rhombohedral Rb₃CrO₃F₃ in R3 by HISS (remark: without LO-TO splitting) => ω_max(Γ) 1004 cm-1
zinc-blende CdSe in F-43m by BLYP (remark: without LO-TO splitting) => ω_max(Γ) 144 cm-1 [observed: zone-centre TO phonon = 169 cm⁻¹ (zincblende, 300 K)]
rhombohedral Ni₆In₅Sn in R32 by r2SCAN (remark: without LO-TO splitting) => ω_max(Γ) 227 cm-1
rhombohedral MnAlH₆ in R3̄ by PET-OMat-S (machine-learned potential) (remark: without LO-TO splitting) => ω_max(Γ) 1798 cm-1
Cd4SrO5 in I4/m by PBEsol (remark: without LO-TO splitting) => ω_max(Γ) 425 cm-1
tetragonal SrMgO₂ in P4/mmm by rigid-ion Morse (force field) (remark: without LO-TO splitting) => ω_max(Γ) 585 cm-1
hexagonal BaMgOPo in P6₃mc, (0001) in-plane biaxial strain of +3% by PBEsol (remark: without LO-TO splitting) => ω_max(Γ) 616 cm-1
rhombohedral NaIBr₂ in R3̄m by r2SCAN (remark: without LO-TO splitting) => ω_max(Γ) 170 cm-1